Computed values

* MoW₂O₉ (Cmmm), ε_[100] = -2%, uniaxial: PBE longest distance from Mo to its first shell of neighbours 1.916 Å, mean transverse strain 0.272 %